Simulation summary

crystal  theory  length of the first reactant's ruthenium–fluorine bond undergoing reaction [Å]  MBO(Ru–F) for the reacting bond in the first reactant  Hirshfeld charge of Ru in the first reactant [e]  second reactant's reacting Si–H bond length [Å]  Si–H Mayer bond order in the second reactant (reacting bond)  Hirshfeld charge at the Si center of the second reactant [e]
exchange reaction RuH3F2(g) + SiH4(g) → RuH4F(g) + SiH3F(g)  ωB97X-D3(BJ)  1.89  0.75  0.59  1.48  0.96  0.29